First-principles data

m-hafnium oxide, La(Hf)-W(Hf) associate, defect charge 0, electron spin 1/2, point symmetry ~C1
functional: HSE06
net spin on all the Hf atoms: 0.03 electrons
net spin on all the La atoms: 0.00 electrons
net spin on all the O atoms: 0.22 electrons
net spin on all the W atoms: 0.74 electrons